{"formula": "tetragonal MgY2Zn2", "sg": "P4/mbm", "xc": "r2SCAN", "bulk elastic modulus [GPa]": 61}
{"formula": "tetragonal NiPt4Zn3", "sg": "I4/mmm", "xc": "r2SCAN", "bulk elastic modulus [GPa]": 205}